Calculated properties

MnFe4Pt2Co3 (Pm, #6)
functional: DFT (PBE)
formation energy: -0.10 eV per atom

Ge2Si3C5 (R3m, #160)
functional: rev-vdW-DF2
formation energy: 0.46 eV per atom

PtPd2NiSi4 (P4mm, #99)
functional: PW91
remark: doubtful: it includes the strain energy of another functional's geometry
formation energy: -0.45 eV per atom

Si2CGe (P-6m2, #187)
functional: r2SCAN meta-GGA
remark: doubtful: it includes the strain energy of another functional's geometry
formation energy: 1.24 eV per atom

Mo6LaSe8 (R-3, #148)
functional: DFT (PBE)
formation energy: -0.76 eV per atom

Al2PSb (R3m, #160)
functional: DFT (PBEsol)
formation energy: -0.27 eV per atom

Ba2ZrRuO6 (Fm-3m, #225)
functional: r2SCAN meta-GGA
formation energy: -2.83 eV per atom

Ga4PSb3 (Pmm2, #25)
functional: PET-MAD-S 1.6 (machine-learned potential)
formation energy: -0.26 eV per atom

AgFe2Al3O8 (R3m, #160)
functional: PBE+U
formation energy: -2.36 eV per atom

GeSiO4 (Pmn2_1, #31)
functional: r2SCAN meta-GGA
remark: doubtful: it includes the strain energy of another functional's geometry
formation energy: -2.36 eV per atom

Cu2ZnPbS4 (I-4)
functional: PET-OMAD-S (machine-learned potential)
formation energy: -0.39 eV per atom

CaCu5-type lanthanum pentanickel
functional: DFT (PBEsol)
formation energy: -0.27 eV per atom
lab value: formation enthalpy = -158.9 kJ/mol (CaCu5 type)